Simulation summary

optB88-vdW//rev-vdW-DF2 predicts that cod adsorbed on Si-terminated PtSi(011) (axes b < a < c) (cod: 1,5-cyclooctadiene) (remark: the same calculation in rev-vdW-DF2 missed its lab check) has an adsorption energy ΔE_ads (exothermic negative) of -1.98 eV and a formation energy relative to CH4(g) and H2(g) of 6.15 eV.